Calculated properties

We ran rev-vdW-DF2 with spin-orbit coupling on monolayer boron phosphide on a polar monolayer of CuInP2Se6 (2×2 on 1×1 cells, the polar layer strained to fit, as the polar layer's dipole switches from away from boron phosphide to toward it) (remark: not checked against measurements) and found that its change in the valence band offset (boron phosphide's edge minus the polar layer's) is -0.265 eV, its change in the conduction band offset (boron phosphide's edge minus the polar layer's) is -0.408 eV and its change in the mean electrostatic potential at boron phosphide's atoms relative to the polar layer's is 0.295 V.